Calculated properties

S1 Se1 Ti1 (space group P3m1) by PBE+D3(BJ) → DOS within ~0.2 eV of EF 0.252 states/eV per atom, average electron speed at the Fermi level 3.669 10⁵ m/s, Hill shear modulus 30.75 GPa, Young's modulus E in the Hill approximation 74.15 GPa, elastic tensor component C11 125.2 GPa, elastic tensor component C12 26.48 GPa
CaZrCo4Si4 (space group C2/m), -0.75% uniaxial strain along [010] by DFT (PBEsol) (remark: doubtful: the average over energy may be far from the value at the Fermi level itself, and can even change the other way) → DOS within ~0.2 eV of EF 0.545 states/eV per atom
Fe2 Pt1 (space group R32), fixed Ru₂Pt cell by optB86b-vdW → DOS within ~0.2 eV of EF 1.161 states/eV per atom, spin polarisation near the Fermi level -68.51 %, max. atomic spin moment ms 2.767 μ_B
Re1 W7 (space group P4̄m2) by DFT (PBE) (remark: doubtful) → DOS within ~0.2 eV of EF 0.532 states/eV per atom